First-principles data

reaction RuCp2* + H* → Ru(Cp)* + CpH* on Ru(10-11) / r²SCAN+rVV10//rev-vdW-DF2 (remark: the same calculation in rev-vdW-DF2 missed its lab check; the path may rise further; a lower path, on which other bonds change too, may exist; only an estimate, as no saddle converged) / barrier height from the separately adsorbed reactants 1.64 eV
Al(CH3)3_ads + MoO2I2_ads → Al(CH3)3I_ads + MoO2I_ads over Mo(110) / r²SCAN+rVV10//rev-vdW-DF2 (remark: the same calculation in rev-vdW-DF2 missed its lab check; close to its periodic image, so may depend on the cell's size; only an estimate, as no saddle converged) / barrier height from the separately adsorbed reactants 1.37 eV